{"formula": "CoCl₂ on Co/Si-terminated CoSi(100) with 20.5 preadsorbed Co atoms/nm²", "case": "periodic surface cell of 1.17 square nanometres", "xc": "rev-vdW-DF2", "remark": "it may split as it lands", "shortest Co-Co bond length at the adsorbate/surface interface [angstrom]": 2.32, "shortest Cl–Co bond length between adsorbate and surface [angstrom]": 2.26, "maximum Co–Cl bond distance in the adsorbate [angstrom]": 2.33}